Within DFT-PBEsol, ScAgTe₂ in R3m (remark: doubtful: the gap is so narrow that the bands may be crossed or inverted) is found to have a calculated smallest direct gap of 0.841 eV.